* MgMn4S6 (R-3): DFT (PBE) net magnetic moment μ 0.04 Bohr magnetons per atom
* AlC2V (P3m1), uniaxial strain ∥ [0001]: -2%: DFT (PBEsol) net magnetic moment μ 0.03 Bohr magnetons per atom